Simulation summary

self-consistent phonons (a learned potential corrected by r2SCAN, on DFT's structure as the potential relaxed it when warm) run on PrCd3P3 in P63/mmc, hexagonal, temperature: 600 finished: static frequency of the softest supercell mode at 600 K from SCPH with an r2SCAN-corrected MLIP = 17 cm⁻¹, static-limit frequency of the lowest-lying mode that doubles the unit cell, from SCPH at 600 K with a machine-learned potential corrected to the r2SCAN level = 35 cm⁻¹, static frequency of the lowest Γ-point optical phonon at 600 K from SCPH with an r2SCAN-corrected potential = 17 cm⁻¹, σ^A (600 K, SCPH, r²SCAN-corrected ML potential) = 0.36, V(600 K) from SCPH with an ML potential corrected to r²SCAN = 24.60 Å³/atom, vibrational free energy at 600 K from SCPH with an r2SCAN-corrected potential = -179.2 meV/atom